Simulation summary

HSE12 gives the (11-20) surface of KBiSTe (R3m) (8.6 Å film) a computed energy band gap of 2.58 eV.